Calculated properties

Formula	Symmetry	Case	experiment	Functional	Remark	Total magnetic moment per atom [μ_B/atom]
Cs₂PuO₂F₄	C2/m	-	-	r²SCAN	-	0.2
Co₂PtNi₄	Imm2	-	-	r²SCAN	-	1.0
MnBPb	P2₁/m	spins up-up-down-down	-	r²SCAN	-	0.0
CrBi₄Te₇	C2/m	+1.6% biaxial strain in the (010) plane, other dimensions held	-	r²SCAN	-	0.3
Fe₁₁Si	Cmmm	spins ferromagnetic	-	PBEsol+SOC	-	1.9
ErIrSi3	I4mm	-	-	PBEsol+SOC	-	0.5
URh₂Si₂	Fmmm	+0.75% biaxial strain in the (110) plane	-	PBEsol+SOC	-	0.0
CrMn₂I₆	C2/m	+1% biaxial strain in the (001) plane	-	HSE	-	1.6
V2MoSe6	P-6m2	-1% uniaxial strain along [11-20]	-	HSE	-	0.2
ZrMnZn₃Hg	R3m	+2.4% uniaxial strain along [0001]	-	HSE12s	-	0.6
Mn₄Co₈ZnIn₃	Pm3̄m	+1% biaxial strain in the (110) plane, other dimensions held	-	r²SCAN	-	1.5
Fe₅Al₃	Im3̄m	+2% biaxial strain in the (001) plane	-	DFT-LDA	-	0.5
Nd₂CuO₄	I4/mmm	on the lattice of Dy2CuO4	-	GGA-PBEsol	-	0.8
GdNbSe₄	C2/c	-	-	MS-B86bl	-	1.2
Fe₉Co₂Mn	P4/mmm	-	-	HSE	-	2.8
MnWSe4	P2/c	-	-	HSE	-	0.5
Co₃Pt₄Cu₅	P3m1	-	-	HSE12s	doubtful: the cell isn't fully relaxed	0.6
Ti4CrCu3	P4/mmm	-	-	GGA-PBEsol	-	0.2
Hf₂VS₆	R3̄	+1.5% biaxial strain in the (0001) plane	-	rev-vdW-DF2	-	0.1
CrCoPt₆	P4mm	-	-	HSE	-	0.0
ordered ReO3-type FeZrF₆	-	-	-	r²SCAN	-	0.5
V2Se3	P-31c	on the lattice of Cr2Se3	-	vdW-DF	-	0.8
Mn₃Ge	Pm3̄m	spins parallel	Mn3Ge (D0_22, I4/mmm): saturation moment per atom = 0.23 μB (298 K, composition Mn3.4Ge)	r²SCAN	-	2.3
CrNb₂CN₂	I4/mmm	-	-	v2-sregTM	-	0.3
CoN	Fm3̄m	-	-	GGA-PBEsol	-	0.1
CsMnC₃N₃	Fm3̄m	-1.5% uniaxial strain along [111]	-	r²SCAN	-	0.1
Rb₂AgHoF₆	P4/mmm	-	-	GGA-PBEsol	-	0.4
MnFeGe₂	P4/mmm	on the lattice of MnFeSi2	-	GGA-PBEsol	-	0.1
HoY2O4I	P4/mmm	-	-	mBEEF	-	0.5
Co₃Ru₂Cu₂	C2/m	on the lattice of Co3Ni2Cu2	-	r²SCAN	-	0.9
YFeB	P4/nmm	+3% biaxial strain in the (001) plane, other dimensions held	-	r2SCAN+rVV10	doubtful: it relaxed to a cell whose proportions differ from the given one's by over 8%	0.5
Sc₂Fe₇	C2/m	-	-	r²SCAN	-	1.7